Relaxed structures from a DFT study of Si2Cl6 adsorbed on Co/Si-terminated CoSi(100) precovered with 2.6 Me-amd per nm²

They can include metastable forms and reference structures, such as a clean host or a free molecule. Learned potentials proposed many of the starting structures, and made any amorphous part.

A slab (C16Co64H36N8Si64), relaxed in rev-vdW-DF2 with the first 64 atoms held:
188
Lattice="12.4992 0 0 0 12.4992 0 0 0 27.5" pbc="T T F"
Co 0 2.219 6
Co 6.25 2.219 6
Co 3.125 5.344 6
Co 9.374 5.344 6
Co 0 8.469 6
Co 6.25 8.469 6
Co 3.125 11.594 6
Co 9.374 11.594 6
Si 0.983 0 6.055
Si 7.232 0 6.055
Si 4.107 3.125 6.055
Si 10.357 3.125 6.055
Si 0.983 6.25 6.055
Si 7.232 6.25 6.055
Si 4.107 9.374 6.055
Si 10.357 9.374 6.055
Si 4.687 0.58 6.874
Si 10.937 0.58 6.874
Co 2.468 1.562 6.929
Co 8.718 1.562 6.929
Si 1.562 3.704 6.874
Si 7.812 3.704 6.874
Co 5.593 4.687 6.929
Co 11.842 4.687 6.929
Si 4.687 6.829 6.874
Si 10.937 6.829 6.874
Co 2.468 7.812 6.929
Co 8.718 7.812 6.929
Si 1.562 9.954 6.874
Si 7.812 9.954 6.874
Co 5.593 10.937 6.929
Co 11.842 10.937 6.929
Co 4.687 2.468 8.21
Co 10.937 2.468 8.21
Co 1.562 5.593 8.21
Co 7.812 5.593 8.21
Co 4.687 8.718 8.21
Co 10.937 8.718 8.21
Co 1.562 11.842 8.21
Co 7.812 11.842 8.21
Si 0.58 1.562 8.264
Si 6.829 1.562 8.264
Si 3.704 4.687 8.264
Si 9.954 4.687 8.264
Si 0.58 7.812 8.264
Si 6.829 7.812 8.264
Si 3.704 10.937 8.264
Si 9.954 10.937 8.264
Co 5.344 0 9.138
Co 11.594 0 9.138
Si 3.125 0.983 9.084
Si 9.374 0.983 9.084
Co 2.219 3.125 9.138
Co 8.469 3.125 9.138
Si 0 4.107 9.084
Si 6.25 4.107 9.084
Co 5.344 6.25 9.138
Co 11.594 6.25 9.138
Si 3.125 7.232 9.084
Si 9.374 7.232 9.084
Co 2.219 9.374 9.138
Co 8.469 9.374 9.138
Si 0 10.357 9.084
Si 6.25 10.357 9.084
Co 0.018 2.227 10.423
Co 6.264 2.215 10.423
Co 9.389 5.34 10.423
Co 3.143 5.352 10.423
Co 0.015 8.465 10.423
Co 6.267 8.476 10.423
Co 3.14 11.59 10.423
Co 9.392 11.601 10.423
Si 7.235 0.008 10.485
Si 4.11 3.109 10.496
Si 10.36 3.133 10.485
Si 7.235 6.234 10.496
Si 0.985 6.257 10.485
Si 4.11 9.382 10.485
Si 10.36 9.358 10.496
Si 0.985 12.483 10.496
Si 4.698 0.555 11.331
Si 10.956 0.571 11.284
Co 2.489 1.511 11.319
Co 8.726 1.562 11.335
Si 1.582 3.696 11.284
Si 7.823 3.68 11.331
Co 5.614 4.636 11.319
Co 11.851 4.687 11.335
Si 4.707 6.82 11.284
Si 10.948 6.805 11.331
Co 2.476 7.812 11.335
Co 8.739 7.761 11.319
Si 1.573 9.93 11.331
Si 7.832 9.945 11.284
Co 5.601 10.937 11.335
Co 11.863 10.886 11.319
Co 4.712 2.45 12.599
Co 10.986 2.492 12.59
Co 1.612 5.617 12.59
Co 7.836 5.575 12.599
Co 4.737 8.742 12.59
Co 10.961 8.7 12.599
Co 1.587 11.825 12.599
Co 7.861 11.867 12.59
Si 0.628 1.539 12.829
Si 6.823 1.535 12.822
Si 3.752 4.664 12.829
Si 9.948 4.66 12.822
Si 0.573 7.785 12.822
Si 6.877 7.789 12.829
Si 3.698 10.909 12.822
Si 10.002 10.914 12.829
Co 2.233 3.079 13.35
Co 5.357 6.204 13.349
Co 8.482 9.329 13.349
Co 11.607 12.454 13.349
Si 9.498 0.899 13.435
Si 0.124 4.024 13.435
Si 3.249 7.149 13.435
Si 6.374 10.273 13.435
Co 8.482 2.995 13.547
Co 11.608 6.12 13.547
Co 2.233 9.245 13.547
Co 5.358 12.369 13.547
Si 3.207 0.896 13.61
Si 6.331 4.021 13.61
Si 9.456 7.145 13.61
Si 0.081 10.271 13.61
H 1.013 1.04 15.425
H 4.136 4.163 15.424
H 7.263 7.291 15.425
H 10.386 10.424 15.423
N 5.307 0.12 15.458
N 3.074 0.727 15.454
H 10.511 3.03 15.528
N 8.431 3.246 15.458
N 6.197 3.852 15.453
H 1.137 6.151 15.527
N 11.557 6.371 15.458
N 9.323 6.977 15.454
H 4.261 9.291 15.529
N 2.181 9.496 15.458
N 12.446 10.101 15.453
H 7.387 12.399 15.528
C 4.212 0.439 16.132
C 7.336 3.565 16.132
C 10.462 6.69 16.132
C 1.085 9.812 16.132
C 1.825 0.983 16.164
C 9.658 3.009 16.217
C 4.948 4.105 16.163
C 0.285 6.134 16.216
C 8.075 7.234 16.164
C 3.408 9.259 16.217
C 11.197 10.357 16.163
C 6.534 12.382 16.217
H 1.842 1.937 16.722
H 9.645 2.011 16.699
H 0.269 5.139 16.703
H 4.964 5.058 16.723
H 8.092 8.187 16.722
H 3.399 8.258 16.69
H 11.218 11.307 16.728
H 6.518 11.386 16.702
H 1.574 0.164 16.857
H 4.697 3.285 16.855
H 7.824 6.414 16.858
H 10.941 9.534 16.85
H 6.703 0.648 16.994
H 9.826 3.772 16.997
H 0.455 6.9 16.993
H 3.57 10.017 17.003
C 4.234 0.48 17.642
C 7.357 3.607 17.641
C 10.484 6.733 17.641
C 1.104 9.852 17.642
H 4.904 1.278 18
H 7.752 2.663 18.048
H 8.024 4.407 18
H 10.877 5.789 18.048
H 11.154 7.532 17.999
H 1.514 8.914 18.046
H 1.758 10.662 18.002
H 4.627 12.034 18.047
H 3.244 0.659 18.069
H 6.366 3.784 18.068
H 9.494 6.914 18.069
H 0.11 10.012 18.067

A slab (C16Co64H36N8Si64), relaxed in rev-vdW-DF2 with the first 64 atoms held:
188
Lattice="12.4992 0 0 0 12.4992 0 0 0 27.5" pbc="T T F"
Co 0 2.219 6
Co 6.25 2.219 6
Co 3.125 5.344 6
Co 9.374 5.344 6
Co 0 8.469 6
Co 6.25 8.469 6
Co 3.125 11.594 6
Co 9.374 11.594 6
Si 0.983 0 6.055
Si 7.232 0 6.055
Si 4.107 3.125 6.055
Si 10.357 3.125 6.055
Si 0.983 6.25 6.055
Si 7.232 6.25 6.055
Si 4.107 9.374 6.055
Si 10.357 9.374 6.055
Si 4.687 0.58 6.874
Si 10.937 0.58 6.874
Co 2.468 1.562 6.929
Co 8.718 1.562 6.929
Si 1.562 3.704 6.874
Si 7.812 3.704 6.874
Co 5.593 4.687 6.929
Co 11.842 4.687 6.929
Si 4.687 6.829 6.874
Si 10.937 6.829 6.874
Co 2.468 7.812 6.929
Co 8.718 7.812 6.929
Si 1.562 9.954 6.874
Si 7.812 9.954 6.874
Co 5.593 10.937 6.929
Co 11.842 10.937 6.929
Co 4.687 2.468 8.21
Co 10.937 2.468 8.21
Co 1.562 5.593 8.21
Co 7.812 5.593 8.21
Co 4.687 8.718 8.21
Co 10.937 8.718 8.21
Co 1.562 11.842 8.21
Co 7.812 11.842 8.21
Si 0.58 1.562 8.264
Si 6.829 1.562 8.264
Si 3.704 4.687 8.264
Si 9.954 4.687 8.264
Si 0.58 7.812 8.264
Si 6.829 7.812 8.264
Si 3.704 10.937 8.264
Si 9.954 10.937 8.264
Co 5.344 0 9.138
Co 11.594 0 9.138
Si 3.125 0.983 9.084
Si 9.374 0.983 9.084
Co 2.219 3.125 9.138
Co 8.469 3.125 9.138
Si 0 4.107 9.084
Si 6.25 4.107 9.084
Co 5.344 6.25 9.138
Co 11.594 6.25 9.138
Si 3.125 7.232 9.084
Si 9.374 7.232 9.084
Co 2.219 9.374 9.138
Co 8.469 9.374 9.138
Si 0 10.357 9.084
Si 6.25 10.357 9.084
Co 0.018 2.228 10.424
Co 6.265 2.216 10.423
Co 9.39 5.341 10.423
Co 3.143 5.352 10.424
Co 0.016 8.466 10.423
Co 6.268 8.477 10.424
Co 3.14 11.59 10.423
Co 9.393 11.602 10.424
Si 7.235 0.008 10.485
Si 4.11 3.11 10.495
Si 10.36 3.133 10.485
Si 7.235 6.235 10.495
Si 0.986 6.258 10.485
Si 4.11 9.382 10.485
Si 10.36 9.36 10.495
Si 0.985 12.484 10.495
Si 4.7 0.555 11.331
Si 10.957 0.571 11.285
Co 2.488 1.512 11.319
Co 8.726 1.563 11.336
Si 1.583 3.696 11.285
Si 7.825 3.68 11.33
Co 5.613 4.636 11.319
Co 11.85 4.688 11.336
Si 4.707 6.821 11.285
Si 10.95 6.805 11.33
Co 2.476 7.812 11.336
Co 8.738 7.761 11.319
Si 1.576 9.93 11.33
Si 7.832 9.945 11.285
Co 5.601 10.937 11.336
Co 11.863 10.886 11.319
Co 4.712 2.45 12.596
Co 10.986 2.492 12.59
Co 1.611 5.617 12.59
Co 7.837 5.575 12.596
Co 4.736 8.742 12.59
Co 10.961 8.7 12.596
Co 1.587 11.824 12.596
Co 7.861 11.866 12.59
Si 0.628 1.539 12.837
Si 6.825 1.536 12.828
Si 3.753 4.664 12.837
Si 9.95 4.661 12.828
Si 0.576 7.785 12.828
Si 6.877 7.789 12.837
Si 3.7 10.91 12.828
Si 10.002 10.914 12.837
Co 2.231 3.08 13.349
Co 5.356 6.205 13.349
Co 8.481 9.33 13.349
Co 11.606 12.455 13.349
Si 9.496 0.899 13.435
Si 0.121 4.024 13.435
Si 3.246 7.148 13.435
Si 6.371 10.273 13.435
Co 8.487 2.996 13.547
Co 11.612 6.121 13.547
Co 2.237 9.246 13.547
Co 5.362 12.371 13.547
Si 3.207 0.892 13.6
Si 6.332 4.017 13.6
Si 9.457 7.142 13.6
Si 0.082 10.267 13.6
N 3.096 0.775 15.444
N 6.221 3.9 15.444
N 9.345 7.025 15.444
N 12.47 10.15 15.444
N 5.33 0.17 15.456
H 1.011 0.838 15.476
H 10.472 2.744 15.535
N 8.455 3.295 15.456
H 4.136 3.964 15.476
H 1.098 5.871 15.534
N 11.58 6.42 15.456
H 7.261 7.09 15.476
H 4.223 8.997 15.534
N 2.206 9.545 15.456
H 10.386 10.215 15.476
H 7.347 12.12 15.535
C 4.252 0.559 16.119
C 7.377 3.684 16.119
C 10.502 6.809 16.119
C 1.127 9.934 16.119
C 1.85 1.022 16.165
C 9.695 3.112 16.213
C 4.976 4.148 16.165
C 0.321 6.237 16.213
C 8.1 7.274 16.165
C 3.445 9.362 16.213
C 11.225 10.398 16.165
C 6.57 12.487 16.213
H 1.767 2.065 16.525
H 4.893 5.19 16.525
H 8.018 8.316 16.525
H 11.142 11.44 16.525
H 6.932 0.939 16.644
H 10.057 4.064 16.643
H 0.682 7.189 16.645
H 3.806 10.314 16.645
H 1.737 0.339 17.021
H 9.572 2.378 17.031
H 4.862 3.465 17.021
H 0.198 5.502 17.03
H 7.987 6.59 17.02
H 3.322 8.626 17.03
H 11.111 9.715 17.02
H 6.447 11.752 17.031
C 4.289 0.765 17.615
C 7.415 3.89 17.615
C 10.54 7.015 17.615
C 1.165 10.139 17.615
H 5.243 1.212 17.922
H 8.368 4.339 17.922
H 11.492 7.465 17.922
H 2.117 10.589 17.922
H 3.477 1.416 17.956
H 6.602 4.54 17.956
H 9.726 7.663 17.957
H 0.351 10.786 17.957
H 7.329 2.928 18.149
H 10.456 6.052 18.149
H 1.082 9.176 18.148
H 4.202 12.302 18.149

A slab (C16Co64H36N8Si64), relaxed in rev-vdW-DF2 with the first 64 atoms held:
188
Lattice="12.4992 0 0 0 12.4992 0 0 0 27.5" pbc="T T F"
Co 0 2.219 6
Co 6.25 2.219 6
Co 3.125 5.344 6
Co 9.374 5.344 6
Co 0 8.469 6
Co 6.25 8.469 6
Co 3.125 11.594 6
Co 9.374 11.594 6
Si 0.983 0 6.055
Si 7.232 0 6.055
Si 4.107 3.125 6.055
Si 10.357 3.125 6.055
Si 0.983 6.25 6.055
Si 7.232 6.25 6.055
Si 4.107 9.374 6.055
Si 10.357 9.374 6.055
Si 4.687 0.58 6.874
Si 10.937 0.58 6.874
Co 2.468 1.562 6.929
Co 8.718 1.562 6.929
Si 1.562 3.704 6.874
Si 7.812 3.704 6.874
Co 5.593 4.687 6.929
Co 11.842 4.687 6.929
Si 4.687 6.829 6.874
Si 10.937 6.829 6.874
Co 2.468 7.812 6.929
Co 8.718 7.812 6.929
Si 1.562 9.954 6.874
Si 7.812 9.954 6.874
Co 5.593 10.937 6.929
Co 11.842 10.937 6.929
Co 4.687 2.468 8.21
Co 10.937 2.468 8.21
Co 1.562 5.593 8.21
Co 7.812 5.593 8.21
Co 4.687 8.718 8.21
Co 10.937 8.718 8.21
Co 1.562 11.842 8.21
Co 7.812 11.842 8.21
Si 0.58 1.562 8.264
Si 6.829 1.562 8.264
Si 3.704 4.687 8.264
Si 9.954 4.687 8.264
Si 0.58 7.812 8.264
Si 6.829 7.812 8.264
Si 3.704 10.937 8.264
Si 9.954 10.937 8.264
Co 5.344 0 9.138
Co 11.594 0 9.138
Si 3.125 0.983 9.084
Si 9.374 0.983 9.084
Co 2.219 3.125 9.138
Co 8.469 3.125 9.138
Si 0 4.107 9.084
Si 6.25 4.107 9.084
Co 5.344 6.25 9.138
Co 11.594 6.25 9.138
Si 3.125 7.232 9.084
Si 9.374 7.232 9.084
Co 2.219 9.374 9.138
Co 8.469 9.374 9.138
Si 0 10.357 9.084
Si 6.25 10.357 9.084
Co 0.015 2.216 10.423
Co 6.268 2.227 10.423
Co 3.14 5.341 10.423
Co 9.393 5.352 10.424
Co 0.018 8.477 10.424
Co 6.265 8.465 10.423
Co 3.143 11.602 10.424
Co 9.39 11.59 10.423
Si 0.985 0.008 10.485
Si 4.11 3.133 10.485
Si 10.36 3.11 10.495
Si 0.985 6.235 10.495
Si 7.235 6.258 10.485
Si 4.11 9.359 10.495
Si 10.36 9.382 10.486
Si 7.235 12.484 10.495
Si 4.707 0.571 11.285
Si 10.95 0.555 11.33
Co 8.738 1.512 11.319
Co 2.476 1.563 11.336
Si 1.575 3.68 11.33
Si 7.832 3.696 11.285
Co 11.862 4.636 11.319
Co 5.601 4.687 11.336
Si 4.7 6.805 11.33
Si 10.957 6.821 11.285
Co 2.488 7.761 11.319
Co 8.725 7.812 11.336
Si 1.582 9.945 11.285
Si 7.825 9.93 11.33
Co 5.613 10.886 11.319
Co 11.85 10.937 11.336
Co 10.961 2.45 12.596
Co 4.736 2.492 12.59
Co 1.586 5.574 12.596
Co 7.861 5.617 12.59
Co 4.711 8.699 12.596
Co 10.985 8.742 12.59
Co 7.836 11.824 12.596
Co 1.611 11.866 12.59
Si 0.575 1.536 12.827
Si 6.877 1.539 12.836
Si 3.7 4.661 12.827
Si 10.002 4.664 12.837
Si 0.627 7.789 12.837
Si 6.825 7.785 12.827
Si 3.752 10.913 12.837
Si 9.95 10.91 12.827
Co 8.481 3.08 13.349
Co 11.605 6.205 13.349
Co 2.231 9.33 13.349
Co 5.356 12.454 13.349
Si 3.246 0.899 13.435
Si 6.371 4.024 13.435
Si 9.495 7.148 13.435
Si 0.121 10.273 13.436
Co 2.237 2.996 13.547
Co 5.362 6.121 13.547
Co 8.486 9.246 13.547
Co 11.611 12.371 13.547
Si 9.455 0.892 13.6
Si 0.081 4.017 13.6
Si 3.206 7.141 13.6
Si 6.331 10.266 13.6
N 9.342 0.77 15.443
N 12.467 3.895 15.443
N 3.093 7.02 15.443
N 6.217 10.144 15.443
N 11.578 0.17 15.456
H 7.258 0.832 15.472
H 4.223 2.755 15.532
N 2.204 3.294 15.457
H 10.383 3.957 15.473
H 7.348 5.881 15.531
N 5.328 6.418 15.457
H 1.009 7.082 15.473
H 10.473 9.007 15.531
N 8.453 9.543 15.457
H 4.133 10.207 15.472
H 1.099 12.133 15.531
C 10.497 0.553 16.119
C 1.123 3.678 16.119
C 4.248 6.802 16.12
C 7.372 9.927 16.12
C 8.095 1.01 16.164
C 3.443 3.108 16.214
C 11.221 4.136 16.164
C 6.567 6.232 16.214
C 1.847 7.261 16.164
C 9.692 9.357 16.214
C 4.971 10.386 16.164
C 0.318 12.483 16.214
H 8.011 2.049 16.534
H 11.137 5.176 16.532
H 1.762 8.3 16.533
H 4.887 11.425 16.533
H 0.672 0.931 16.661
H 3.798 4.056 16.659
H 6.922 7.179 16.661
H 10.046 10.304 16.662
H 7.982 0.319 17.013
H 3.322 2.361 17.02
H 11.108 3.446 17.015
H 6.447 5.483 17.019
H 1.733 6.571 17.014
H 9.572 8.608 17.019
H 4.857 9.695 17.013
H 0.198 11.734 17.019
C 10.528 0.749 17.616
C 1.155 3.874 17.616
C 4.279 6.997 17.617
C 7.403 10.122 17.617
H 11.486 1.178 17.935
H 2.114 4.3 17.935
H 5.238 7.425 17.935
H 8.362 10.548 17.936
H 9.724 1.411 17.956
H 0.352 4.539 17.955
H 3.476 7.66 17.956
H 6.6 10.785 17.956
H 1.042 2.911 18.144
H 4.17 6.033 18.143
H 7.292 9.158 18.143
H 10.42 12.284 18.143

A slab (C16Co64H36N8Si64), relaxed in rev-vdW-DF2 with the first 64 atoms held:
188
Lattice="12.4992 0 0 0 12.4992 0 0 0 27.5" pbc="T T F"
Co 0 2.219 6
Co 6.25 2.219 6
Co 3.125 5.344 6
Co 9.374 5.344 6
Co 0 8.469 6
Co 6.25 8.469 6
Co 3.125 11.594 6
Co 9.374 11.594 6
Si 0.983 0 6.055
Si 7.232 0 6.055
Si 4.107 3.125 6.055
Si 10.357 3.125 6.055
Si 0.983 6.25 6.055
Si 7.232 6.25 6.055
Si 4.107 9.374 6.055
Si 10.357 9.374 6.055
Si 4.687 0.58 6.874
Si 10.937 0.58 6.874
Co 2.468 1.562 6.929
Co 8.718 1.562 6.929
Si 1.562 3.704 6.874
Si 7.812 3.704 6.874
Co 5.593 4.687 6.929
Co 11.842 4.687 6.929
Si 4.687 6.829 6.874
Si 10.937 6.829 6.874
Co 2.468 7.812 6.929
Co 8.718 7.812 6.929
Si 1.562 9.954 6.874
Si 7.812 9.954 6.874
Co 5.593 10.937 6.929
Co 11.842 10.937 6.929
Co 4.687 2.468 8.21
Co 10.937 2.468 8.21
Co 1.562 5.593 8.21
Co 7.812 5.593 8.21
Co 4.687 8.718 8.21
Co 10.937 8.718 8.21
Co 1.562 11.842 8.21
Co 7.812 11.842 8.21
Si 0.58 1.562 8.264
Si 6.829 1.562 8.264
Si 3.704 4.687 8.264
Si 9.954 4.687 8.264
Si 0.58 7.812 8.264
Si 6.829 7.812 8.264
Si 3.704 10.937 8.264
Si 9.954 10.937 8.264
Co 5.344 0 9.138
Co 11.594 0 9.138
Si 3.125 0.983 9.084
Si 9.374 0.983 9.084
Co 2.219 3.125 9.138
Co 8.469 3.125 9.138
Si 0 4.107 9.084
Si 6.25 4.107 9.084
Co 5.344 6.25 9.138
Co 11.594 6.25 9.138
Si 3.125 7.232 9.084
Si 9.374 7.232 9.084
Co 2.219 9.374 9.138
Co 8.469 9.374 9.138
Si 0 10.357 9.084
Si 6.25 10.357 9.084
Co 0.01 2.231 10.426
Co 6.27 2.213 10.423
Co 9.395 5.338 10.423
Co 3.135 5.356 10.426
Co 0.02 8.463 10.423
Co 6.26 8.48 10.426
Co 3.145 11.588 10.423
Co 9.385 11.605 10.426
Si 4.11 3.117 10.479
Si 10.359 3.122 10.506
Si 0.984 6.246 10.506
Si 7.235 6.242 10.479
Si 4.109 9.371 10.506
Si 10.36 9.367 10.479
Si 0.985 12.492 10.479
Si 7.234 12.496 10.506
Si 4.714 0.556 11.322
Si 10.939 0.568 11.298
Co 2.482 1.531 11.286
Si 1.564 3.692 11.298
Si 7.839 3.681 11.322
Co 5.607 4.655 11.286
Si 4.689 6.817 11.298
Si 10.964 6.805 11.322
Co 8.732 7.78 11.286
Si 1.589 9.93 11.322
Si 7.814 9.942 11.298
Co 11.857 10.905 11.286
Co 8.729 1.541 11.365
Co 11.854 4.665 11.365
Co 2.479 7.79 11.365
Co 5.604 10.915 11.365
Co 10.967 2.442 12.616
Co 4.75 2.491 12.589
Co 1.593 5.567 12.616
Co 7.875 5.616 12.589
Co 4.718 8.691 12.616
Co 10.999 8.741 12.589
Co 7.843 11.816 12.616
Co 1.625 11.866 12.589
Si 6.853 1.494 12.816
Si 0.607 1.588 12.832
Si 9.977 4.619 12.815
Si 3.732 4.713 12.832
Si 0.603 7.744 12.815
Si 6.856 7.838 12.832
Si 3.728 10.869 12.816
Si 9.981 10.963 12.832
Si 3.203 0.953 13.407
Co 2.263 3.07 13.367
Si 6.328 4.078 13.407
Co 5.387 6.194 13.367
Si 9.452 7.203 13.407
Co 8.512 9.319 13.367
Si 0.078 10.327 13.407
Co 11.637 12.444 13.367
Co 8.452 3.025 13.533
Co 11.576 6.149 13.533
Co 2.202 9.274 13.533
Co 5.327 12.399 13.533
Si 9.472 0.901 13.644
Si 0.098 4.026 13.644
Si 3.222 7.151 13.644
Si 6.347 10.275 13.644
N 9.148 0.756 15.468
H 0.39 1.888 15.487
N 8.556 2.99 15.468
N 12.273 3.881 15.468
H 3.514 5.013 15.487
N 11.68 6.115 15.468
N 2.899 7.006 15.467
H 6.639 8.137 15.486
N 2.306 9.239 15.468
N 6.024 10.13 15.468
H 9.764 11.262 15.486
N 5.431 12.363 15.468
H 5.37 1.95 15.553
H 8.496 5.075 15.554
H 11.62 8.201 15.553
H 2.243 11.325 15.551
C 8.776 1.871 16.141
C 11.901 4.997 16.141
C 2.527 8.121 16.142
C 5.652 11.245 16.141
C 5.157 1.093 16.207
C 0.002 2.636 16.192
C 8.282 4.218 16.207
C 3.126 5.761 16.191
C 11.407 7.344 16.206
C 6.252 8.885 16.191
C 2.032 10.469 16.206
C 9.377 12.01 16.191
H 4.089 1.166 16.494
H 7.213 4.291 16.493
H 10.338 7.417 16.493
H 0.965 10.541 16.496
H 11.565 2.231 16.615
H 2.19 5.356 16.615
H 5.316 8.48 16.615
H 8.442 11.605 16.616
H 0.745 2.752 17
H 3.869 5.877 17
H 6.996 9.001 16.999
H 10.122 12.127 16.999
H 5.776 1.189 17.114
H 8.899 4.313 17.116
H 12.025 7.439 17.114
H 2.653 10.566 17.112
C 8.631 1.804 17.643
C 11.756 4.928 17.643
C 2.384 8.049 17.643
C 5.508 11.175 17.643
H 1.973 7.079 17.947
H 8.255 0.822 17.955
H 7.939 2.568 18.012
H 11.37 3.949 17.952
H 11.072 5.698 18.014
H 1.722 8.835 18.021
H 5.114 10.199 17.951
H 4.83 11.95 18.016
H 9.602 1.952 18.148
H 0.229 5.064 18.147
H 3.361 8.155 18.145
H 6.482 11.303 18.146

A slab (C16Cl6Co64H36N8Si66), relaxed in rev-vdW-DF2 with the first 64 atoms held:
196
Lattice="12.4992 0 0 0 12.4992 0 0 0 30" pbc="T T F"
Co 0 2.219 6
Co 6.25 2.219 6
Co 3.125 5.344 6
Co 9.374 5.344 6
Co 0 8.469 6
Co 6.25 8.469 6
Co 3.125 11.594 6
Co 9.374 11.594 6
Si 0.983 0 6.055
Si 7.232 0 6.055
Si 4.107 3.125 6.055
Si 10.357 3.125 6.055
Si 0.983 6.25 6.055
Si 7.232 6.25 6.055
Si 4.107 9.374 6.055
Si 10.357 9.374 6.055
Si 4.687 0.58 6.874
Si 10.937 0.58 6.874
Co 2.468 1.562 6.929
Co 8.718 1.562 6.929
Si 1.562 3.704 6.874
Si 7.812 3.704 6.874
Co 5.593 4.687 6.929
Co 11.842 4.687 6.929
Si 4.687 6.829 6.874
Si 10.937 6.829 6.874
Co 2.468 7.812 6.929
Co 8.718 7.812 6.929
Si 1.562 9.954 6.874
Si 7.812 9.954 6.874
Co 5.593 10.937 6.929
Co 11.842 10.937 6.929
Co 4.687 2.468 8.21
Co 10.937 2.468 8.21
Co 1.562 5.593 8.21
Co 7.812 5.593 8.21
Co 4.687 8.718 8.21
Co 10.937 8.718 8.21
Co 1.562 11.842 8.21
Co 7.812 11.842 8.21
Si 0.58 1.562 8.264
Si 6.829 1.562 8.264
Si 3.704 4.687 8.264
Si 9.954 4.687 8.264
Si 0.58 7.812 8.264
Si 6.829 7.812 8.264
Si 3.704 10.937 8.264
Si 9.954 10.937 8.264
Co 5.344 0 9.139
Co 11.594 0 9.139
Si 3.125 0.983 9.084
Si 9.374 0.983 9.084
Co 2.219 3.125 9.139
Co 8.469 3.125 9.139
Si 0 4.107 9.084
Si 6.25 4.107 9.084
Co 5.344 6.25 9.139
Co 11.594 6.25 9.139
Si 3.125 7.232 9.084
Si 9.374 7.232 9.084
Co 2.219 9.374 9.139
Co 8.469 9.374 9.139
Si 0 10.357 9.084
Si 6.25 10.357 9.084
Co 0.018 2.202 10.415
Co 6.267 2.223 10.42
Co 9.394 5.344 10.416
Co 3.146 5.353 10.422
Co 0.018 8.476 10.421
Co 6.266 8.482 10.425
Co 3.137 11.593 10.423
Co 9.389 11.593 10.423
Si 7.235 0.002 10.48
Si 4.109 3.122 10.488
Si 10.363 3.113 10.465
Si 7.236 6.242 10.488
Si 0.991 6.256 10.483
Si 4.101 9.373 10.492
Si 10.366 9.377 10.498
Si 0.986 12.477 10.504
Si 10.967 0.54 11.32
Si 4.693 0.566 11.318
Co 2.484 1.511 11.327
Co 8.72 1.556 11.323
Si 1.569 3.688 11.274
Si 7.829 3.681 11.32
Co 5.607 4.657 11.35
Co 11.857 4.654 11.278
Si 4.7 6.8 11.325
Si 10.944 6.817 11.295
Co 8.718 7.821 11.344
Si 1.584 9.933 11.335
Si 7.823 9.937 11.315
Co 5.588 10.948 11.33
Co 2.488 7.788 11.35
Co 11.865 10.903 11.36
Co 4.709 2.46 12.57
Co 10.979 2.468 12.56
Co 1.605 5.596 12.572
Co 7.839 5.571 12.582
Co 4.717 8.713 12.584
Co 10.958 8.701 12.603
Co 1.599 11.839 12.624
Co 7.845 11.801 12.586
Si 0.587 1.502 12.813
Si 6.842 1.548 12.802
Si 9.974 4.648 12.775
Si 0.606 7.804 12.811
Si 6.849 7.789 12.752
Si 9.96 10.846 12.815
Si 3.712 10.941 12.845
Si 3.745 4.692 12.856
Co 2.201 3.08 13.334
Si 9.454 0.909 13.412
Si 0.091 4.049 13.418
Co 11.589 6.172 13.389
Co 8.522 3.026 13.517
Co 5.418 6.172 13.452
Si 9.461 7.112 13.492
Co 2.287 9.266 13.483
Si 6.255 10.296 13.452
Co 5.38 12.421 13.534
Co 11.574 12.37 13.521
Si 3.24 0.941 13.62
Si 6.32 3.954 13.607
Si 3.197 7.122 13.628
Si 0.092 10.259 13.64
Co 8.368 9.215 13.774
N 5.427 0.307 15.419
N 8.529 3.496 15.393
N 6.234 3.635 15.42
H 10.616 3.592 15.419
H 2.491 4.909 15.409
N 2.74 6.981 15.4
H 0.048 7.974 15.364
N 2.519 9.264 15.415
N 12.17 10.031 15.414
N 3.208 0.948 15.464
H 1.195 1.447 15.505
H 4.167 3.465 15.457
H 2.067 11.285 15.482
H 7.455 12.293 15.452
N 11.647 12.271 15.457
H 11.498 1.835 15.632
Cl 6.036 6.665 15.606
Si 7.406 8.52 15.699
Cl 9.033 10.268 15.82
C 6.716 0.246 16.117
C 4.368 0.676 16.116
C 4.982 3.72 16.149
C 7.409 3.67 16.081
C 9.776 3.835 16.075
C 2.38 5.756 16.098
C 2.699 8.149 16.093
C 12.128 8.722 16.05
C 2.519 10.529 16.129
C 11.8 11.129 16.109
C 11.251 0.944 16.217
C 2.026 1.354 16.213
H 9.829 4.917 16.286
H 11.089 8.432 16.267
H 10.155 0.951 16.386
H 7.065 1.263 16.363
H 1.318 5.78 16.408
H 3.548 10.844 16.352
H 4.811 4.731 16.544
Cl 5.774 9.696 16.483
H 2.16 2.334 16.708
H 1.742 0.609 16.974
H 4.958 3.014 16.985
H 9.898 3.289 17.025
H 3.002 5.577 16.99
H 0.212 8.693 16.983
H 6.678 12.138 17.032
H 1.946 10.483 17.07
H 11.754 1.021 17.195
C 4.423 0.741 17.624
C 7.452 3.884 17.57
C 2.878 8.089 17.587
C 11.587 11.059 17.599
H 8.143 4.697 17.824
H 3.746 7.456 17.823
H 10.678 11.602 17.886
H 5.361 1.189 17.975
H 6.475 4.145 17.984
Si 8.071 8.067 17.956
H 3.061 9.074 18.024
H 11.48 10.032 17.956
H 4.393 12.216 18.034
H 3.589 1.304 18.053
H 7.822 2.976 18.076
H 1.996 7.646 18.078
H 12.438 11.522 18.129
Cl 9.821 6.946 18.206
Cl 6.602 7.027 19.017
Cl 8.363 9.77 19.116
